DFT results

compound; symmetry; system; functional; remark; result
β-SiC; -; boron-on-silicon substitution neighboring a boron-on-silicon substitution (B(Si)–B(Si)), in its lowest form at each charge; DFT-r2SCAN; "the pair may not be bound; not checked against measurements"; "lowest eigenvalue of the elastic dipole tensor in charge state -2, with the Fermi level at the VBM (positive for lattice expansion) -16.9 eV; intermediate principal value of the force dipole tensor (elastic dipole, positive for dilation of the crystal) in the -2 charge state, E_F at the valence band top -16.9 eV; maximum eigenvalue of the elastic dipole tensor P_ij for q = -2 and E_F = E_VBM (positive = expansive) -16.5 eV"
zinc-blende ZnS; F-43m, cubic; sulfur vacancy defect neighboring a hydrogen interstitial (Vac(S)–H(i)), in its lowest form at each charge; DFT-HSE06; "the pair may not be bound; not checked against measurements"; "lowest eigenvalue of the elastic dipole tensor in charge state +3, with the Fermi level at the VBM (positive for lattice expansion) 16.4 eV; intermediate principal value of the force dipole tensor (elastic dipole, positive for dilation of the crystal) in the +3 charge state, E_F at the valence band top 18.0 eV; maximum eigenvalue of the elastic dipole tensor P_ij for q = +3 and E_F = E_VBM (positive = expansive) 18.9 eV"
AlN; -; carbon-on-nitrogen substitution neighboring a nitrogen vacancy defect (C(N)–Vac(N)), in its lowest form at each charge; DD-r²SCAN; not checked against measurements; "lowest eigenvalue of the elastic dipole tensor in charge state +2, with the Fermi level at the VBM (positive for lattice expansion) 11.2 eV; intermediate principal value of the force dipole tensor (elastic dipole, positive for dilation of the crystal) in the +2 charge state, E_F at the valence band top 11.7 eV; maximum eigenvalue of the elastic dipole tensor P_ij for q = +2 and E_F = E_VBM (positive = expansive) 23.2 eV"
m-HfO2; -; mercury-on-hafnium substitution (Hg(Hf)), in its lowest form at each charge; DFT-HSE06; not checked against measurements; "minimum principal component of the elastic dipole tensor for q = 0 (positive = expansive) 6.3 eV; intermediate principal elastic dipole component, charge 0 (sign convention: positive = expansive) 15.1 eV; largest principal value of the elastic dipole tensor in charge state 0 (positive for lattice expansion) 18.3 eV"
α-Al2O3; -; carbon-on-aluminum substitution neighboring interstitial oxygen (C(Al)–O(i)), in its lowest form at each charge; DFT-HSE06; not checked against measurements; "lowest eigenvalue of the elastic dipole tensor in charge state -3, with the Fermi level at the VBM (positive for lattice expansion) 22.7 eV; intermediate principal value of the force dipole tensor (elastic dipole, positive for dilation of the crystal) in the -3 charge state, E_F at the valence band top 39.6 eV; maximum eigenvalue of the elastic dipole tensor P_ij for q = -3 and E_F = E_VBM (positive = expansive) 50.3 eV"
β-Si3N4; P6_3/m, hexagonal; silicon vacancy defect neighboring a hydrogen interstitial (Vac(Si)–H(i)), in its lowest form at each charge; DFT-HSE06; not checked against measurements; "lowest eigenvalue of the elastic dipole tensor in charge state -3, with the Fermi level at the VBM (positive for lattice expansion) 2.6 eV; intermediate principal value of the force dipole tensor (elastic dipole, positive for dilation of the crystal) in the -3 charge state, E_F at the valence band top 9.6 eV; maximum eigenvalue of the elastic dipole tensor P_ij for q = -3 and E_F = E_VBM (positive = expansive) 12.9 eV"
InGaZnO4; P2/m, monoclinic; rhodium-on-gallium substitution (Rh(Ga)), with its cations ordered, in its lowest form at each charge; DD-r²SCAN; "the supercell may bias an open shell's anisotropy; not checked against measurements"; "lowest eigenvalue of the elastic dipole tensor in charge state +1, with the Fermi level at the VBM (positive for lattice expansion) 2.9 eV; intermediate principal value of the force dipole tensor (elastic dipole, positive for dilation of the crystal) in the +1 charge state, E_F at the valence band top 6.9 eV; maximum eigenvalue of the elastic dipole tensor P_ij for q = +1 and E_F = E_VBM (positive = expansive) 7.8 eV"
diamond cubic Si; Fd-3m; As on Si's site next to As on Si's site, in its lowest form at each charge; HSEsol; -; "minimum principal component of the elastic dipole tensor for q = 0 (positive = expansive) 0.1 eV; intermediate principal elastic dipole component, charge 0 (sign convention: positive = expansive) 0.1 eV; largest principal value of the elastic dipole tensor in charge state 0 (positive for lattice expansion) 8.5 eV"
GaN; -; arsenic-on-nitrogen substitution neighboring a fluorine-on-nitrogen substitution (As(N)–F(N)), in its lowest form at each charge; DD-r²SCAN; not checked against measurements; "minimum principal component of the elastic dipole tensor for q = 0 (positive = expansive) 17.4 eV; intermediate principal elastic dipole component, charge 0 (sign convention: positive = expansive) 31.3 eV; largest principal value of the elastic dipole tensor in charge state 0 (positive for lattice expansion) 37.5 eV"
monoclinic Ga2O3; -; beryllium interstitial (Be(i)), in the lowest form on its migration path; DFT-PBEsol; not checked against measurements; "lowest eigenvalue of the elastic dipole tensor in charge state +2, with the Fermi level at the VBM (positive for lattice expansion) -1.3 eV; intermediate principal value of the force dipole tensor (elastic dipole, positive for dilation of the crystal) in the +2 charge state, E_F at the valence band top 2.3 eV; maximum eigenvalue of the elastic dipole tensor P_ij for q = +2 and E_F = E_VBM (positive = expansive) 8.6 eV"